PBE0@PBE predicts that InAl2N3 in Cc has a calculated band gap E<sub>g</sub> of 3.88 eV.
GW (G0W0@PBE) gives 4H-silicon carbide in P6<sub>3</sub>mc ((0001) plane strained biaxially by -1.5%) a calculated band gap E<sub>g</sub> of 2.95 eV. Experimentally, unstrained SiC (4H, P63mc) has a band gap of 3.26 eV (300 K).
LDA gives Al1 As5 Ga4 in Imm2 (+2.25% [010] uniaxial strain) a calculated band gap E<sub>g</sub> of 0.51 eV. Experiment gives Al0.2Ga0.8As (alloy, F-43m) a band gap of 1.7 eV (film, host layers of quantum well solar cell).
PBE predicts that hafnium titanate in I4<sub>1</sub>md ((001) plane strained biaxially by +1.5%) has a calculated band gap E<sub>g</sub> of 2.32 eV. Experiment gives HfTiO4 (orthorhombic, Pbcn) an optical gap of 3.42 eV (nanostructure, nanocrystalline sputtered film, allowed indirect transition, optical transmission).
revPBE predicts that an atomically thin sheet of S1 Se1 W1 has a calculated band gap E<sub>g</sub> of 1.84 eV.
rVV10 gives sodium yttrium fluoride in R-3m (+0.5% [0001] uniaxial strain) a calculated band gap E<sub>g</sub> of 6.39 eV.
revPBE predicts that Al1 La2 Lu1 O6 in P3m1 has a calculated band gap E<sub>g</sub> of 2.49 eV.
HSE06@PBE predicts that Cd3 Se2 Te1 in Cmc2<sub>1</sub> ((010) plane strained biaxially by -2%) has a calculated band gap E<sub>g</sub> of 0.97 eV.
optB88-vdW gives Hf1 N2 V1 in P-6m2 a calculated band gap E<sub>g</sub> of 0.00 eV.
WC gives WMoS3Se in P3m1 (-1.5% biaxial strain in the (0001) plane) a calculated band gap E<sub>g</sub> of 0.75 eV.
LDA predicts that Na1 S2 Zr1 in R3m has a calculated band gap E<sub>g</sub> of 0.00 eV.
GW (G0W0@PBE) predicts that Ga1 O6 Sc3 in R3 has a calculated band gap E<sub>g</sub> of 6.46 eV.
PW91 predicts that Fe3 Mg1 Se4 in P-4m2 (without spin polarization) has a calculated band gap E<sub>g</sub> of 0.00 eV.
PBEsol predicts that Ge1 Si5 in C2/m (-0.5% [001] uniaxial strain) (remark: doubtful: the k-points may have missed a band edge, or a crossing of bands) has a calculated band gap E<sub>g</sub> of 0.25 eV.
PBEsol gives a sheet of W2MoTe6 a calculated band gap E<sub>g</sub> of 1.17 eV.
PBEsol predicts that LaPtBi in F-43m (on the lattice of DyPtBi) has a calculated band gap E<sub>g</sub> of 0.00 eV.
PBE gives Al1 Os2 Ta1 in Fm-3m (cell parameters taken from VOs<sub>2</sub>Al) a calculated band gap E<sub>g</sub> of 0.00 eV.
HSE06 predicts that lead dichloride in Fm-3m has a calculated band gap E<sub>g</sub> of 4.36 eV. Experimentally, PbCl2 (orthorhombic, Pnma) has a band gap of 4.86 eV (5 K, from n=1 and n=2 excitons, assumed hydrogenic, exciton series).
rev-vdW-DF2 gives Ca2 O1 S1 in P-4m2 a calculated band gap E<sub>g</sub> of 2.34 eV.
HSE06@PBE predicts that an atomically thin sheet of germanium monoselenide has a calculated band gap E<sub>g</sub> of 1.25 eV.
WC gives face-centered tetragonal indium (at 4 gigapascals) (remark: doubtful: it relaxed to a cell whose proportions differ from the given one's by over 8%) a calculated band gap E<sub>g</sub> of 0.00 eV. In the lab, In (I4/mmm) at ambient pressure shows a band gap of 0 eV (a metal, no gap).
HSEsol predicts that HZO in I4<sub>1</sub>md has a calculated band gap E<sub>g</sub> of 5.88 eV.
PBE predicts that Cd1 S2 Zn1 in P-4m2 has a calculated band gap E<sub>g</sub> of 1.37 eV.
rev-vdW-DF2 gives Ge4SSeTe2 in Pm a calculated band gap E<sub>g</sub> of 0.30 eV.